formula	space group	method	remark	ω<sub>max</sub>(Γ) [cm^-1]
tetragonal C1 Hf3 N3 Ti1	P4/mmm, no. 123	GGA-PBEsol	without LO-TO splitting	714